a-InGaZnO (In:Ga:Zn = 3:2:1), In atom (bonded to 5 O and 1 H; to 6 O without the defect; 2.23 Å from the defect) at an O vacancy holding one H (charge +1; as H on metal; the missing O was bonded to 3 In and 1 Ga; nearest metals In at 2.1 Å, In at 2.3 Å, In at 2.3 Å, Ga at 2.4 Å and Ga at 3.7 Å)
functional: DFT (r2SCAN)
remark: such values missed their lab check, which had only other elements; a learned potential made the glass; the sign means little, as η is near 1
nuclear quadrupole interaction constant C_Q(¹¹⁵In): 287 MHz
asymmetry parameter η of the electric field gradient tensor: 0.95

amorphous indium-gallium oxide (2:1 In:Ga), In atom (with a share of the trapped electrons; neighbours O at 2.12, 2.21 and 2.28 Å; nearest metal In at 3.28 Å; 3.05 Å from the defect) at an O vacancy holding one H (charge -1; as H on metal; the missing O was bonded to 2 In and 1 Ga; nearest metals Ga at 1.9 Å, In at 2.2 Å, In at 2.3 Å, In at 3.0 Å and In at 3.6 Å)
functional: DFT (r2SCAN)
remark: such values missed their lab check, which had only other elements; a learned potential made the glass; it may ionize in a larger cell; metals trap two of the electrons, and in HSE06 such forms are almost never as stable as charge +1; includes a lasting rearrangement of the glass
nuclear quadrupole interaction constant C_Q(¹¹⁵In): -288 MHz
asymmetry parameter η of the electric field gradient tensor: 0.84

a-InGaZnO (In:Ga:Zn = 4:1:1), In atom (bonded to 5 O; 3.90 Å from the defect) at an O vacancy with one H 2.9 Å away (charge -1; as H on metal; the missing O was bonded to 3 In and 1 Zn; the metals nearest to the vacant site are In at 1.9 Å, In at 2.1 Å, Zn at 2.2 Å, In at 2.2 Å and In at 3.6 Å)
functional: LAK on r²SCAN geometries
remark: such values missed their lab check, which had only other elements; a learned potential made the glass; it may ionize in a larger cell; metals trap two of the electrons, and in HSE06 such forms are almost never as stable as charge +1
nuclear quadrupole interaction constant C_Q(¹¹⁵In): -217 MHz

a-InGaZnO (In:Ga:Zn = 1:2:1), In atom (bonded to 4 O and 1 H; to 5 O without the defect; 1.80 Å from the defect) at an O vacancy holding two H (charge 0; as two H on metals; the missing O was bonded to 1 In, 1 Ga and 1 Zn; nearest metals Zn at 1.8 Å, Ga at 2.1 Å, In at 2.6 Å, Ga at 3.1 Å and Ga at 3.2 Å)
functional: LAK on r²SCAN geometries
remark: such values missed their lab check, which had only other elements; a learned potential made the glass
nuclear quadrupole interaction constant C_Q(¹¹⁵In): -236 MHz

a-InGaZnO (In:Ga:Zn = 1:4:1), In atom (neighbours O at 2.07, 2.16, 2.18, 2.21 and 2.32 Å; H at 1.85 Å; nearest metal Ga at 3.02 Å; 1.85 Å from the defect) at interstitial H (charge -1; as H on metal; nearest metals In at 1.9 Å, Ga at 1.9 Å, Zn at 2.6 Å, Ga at 2.8 Å and Zn at 3.1 Å)
functional: HSE06 on r²SCAN geometries
remark: such values missed their lab check, which had only other elements; a learned potential made the glass; usually not the lowest form at this charge; includes a lasting rearrangement of the glass
nuclear quadrupole interaction constant C_Q(¹¹⁵In): -156 MHz
asymmetry parameter η of the electric field gradient tensor: 0.57

amorphous indium-zinc oxide (1:1 In:Zn), In atom (bonded to 5 O at 2.06 to 2.17 Å), melt-quench model no. 5, without defects
functional: r²SCAN with semicore states
remark: such values missed their lab check, which had only other elements; a learned potential made the glass
nuclear quadrupole interaction constant C_Q(¹¹⁵In): -81 MHz

a-InGaZnO (In:Ga:Zn = 5:1:6), In atom (bonded to 5 O at 2.05 to 2.35 Å), melt-quench model no. 5, without defects
functional: r²SCAN with semicore states
remark: such values missed their lab check, which had only other elements; a learned potential made the glass
nuclear quadrupole interaction constant C_Q(¹¹⁵In): -237 MHz

amorphous In-Ga-Zn oxide (In:Ga:Zn = 10:1:1), In atom (bonded to 5 O; 3.86 Å from the defect) at an O vacancy holding two H (charge 0; as two H on metals; the missing O was bonded to 2 Ga and 1 Zn; nearest metals Ga at 1.6 Å, Ga at 2.1 Å, Zn at 2.1 Å, Ga at 3.2 Å and In at 3.5 Å)
functional: HSE06 on r²SCAN geometries
remark: such values missed their lab check, which had only other elements; a learned potential made the glass; includes a lasting rearrangement of the glass
nuclear quadrupole interaction constant C_Q(¹¹⁵In): -247 MHz

amorphous indium-zinc oxide (2:1 In:Zn), In atom (bonded to 5 O; 3.86 Å from the defect) at an O vacancy (charge +2; the missing O was bonded to 4 In; nearest metals In at 2.4 Å, In at 2.5 Å, In at 2.5 Å, In at 2.7 Å and Zn at 3.5 Å)
functional: DFT (r2SCAN)
remark: such values missed their lab check, which had only other elements; a learned potential made the glass
nuclear quadrupole interaction constant C_Q(¹¹⁵In): 404 MHz
asymmetry parameter η of the electric field gradient tensor: 0.26

In<sub>2</sub>O<sub>3</sub> (amorphous), In atom (bonded to 6 O; 3.68 Å from the defect) at an O vacancy with one H 2.8 Å away (charge -1; as H on metal; the missing O was bonded to 4 In; the metals nearest to the vacant site are In at 1.8 Å, In at 2.1 Å, In at 2.1 Å, In at 2.6 Å and In at 3.7 Å)
functional: HSE06 on r²SCAN geometries
remark: such values missed their lab check, which had only other elements; a learned potential made the glass; it may ionize in a larger cell; metals trap two of the electrons, and in HSE06 such forms are almost never as stable as charge +1
nuclear quadrupole interaction constant C_Q(¹¹⁵In): 304 MHz

amorphous InGaZnO4, In atom (with a share of the trapped electrons; neighbours O at 2.17, 2.18, 2.23 and 2.28 Å; nearest metal In at 2.90 Å; 1.86 Å from the defect) at an O vacancy holding one H (charge -1; as H on metal; the missing O was bonded to 2 In and 1 Zn; nearest metals In at 1.8 Å, In at 1.9 Å, Zn at 2.2 Å, Ga at 2.8 Å and Ga at 3.0 Å)
functional: LAK on r²SCAN geometries
remark: such values missed their lab check, which had only other elements; a learned potential made the glass; the structure isn't a minimum in HSE06; it may ionize in a larger cell; metals trap two of the electrons, and in HSE06 such forms are almost never as stable as charge +1
nuclear quadrupole interaction constant C_Q(¹¹⁵In): 310 MHz
asymmetry parameter η of the electric field gradient tensor: 0.53

a-InGaZnO (In:Ga:Zn = 3:1:1), In atom (bonded to 5 O; 2.69 Å from the defect) at an O vacancy holding two H (charge +2; as one H on metal and a hydroxyl; the missing O was bonded to 2 In and 1 Ga; nearest metals Ga at 1.7 Å, In at 2.3 Å, In at 2.9 Å, In at 3.3 Å and Zn at 3.4 Å)
functional: DFT (r2SCAN)
remark: such values missed their lab check, which had only other elements; a learned potential made the glass; includes a lasting rearrangement of the glass
nuclear quadrupole interaction constant C_Q(¹¹⁵In): -111 MHz
asymmetry parameter η of the electric field gradient tensor: 0.52